Calculated properties

As5Ga6P (Pmm2) | r2SCAN0 | theoretical largest eigenvalue gap in the neighborhood of the Fermi level 2.337 eV | theoretical energy gap between occupied and unoccupied states 2.337 eV